DFT results

When (2,4-dimethylpentadienyl)(ethylcyclopentadienyl)ruthenium adsorbed on a full inhibitor layer of (dimethylamino)trimethylsilane (bound by SiMe3(NMe2) + H* → SiC3H9* + C2H7N; 2.8 per nm²) on amorphous SiO2 surface with an OH density of 4.1 nm⁻² (lateral cell area 1.45 nm², under 10 Pa of gas) is calculated with transition-state theory on HSE06-D3(BJ)//r2SCAN+rVV10 (remark: not checked against measurements; one patch of a glass that a learned potential made; the slab has a lower form; with estimated vibrations), the lg θ_eq for molecular adsorption at 250 °C, with no reactions considered is -10.0.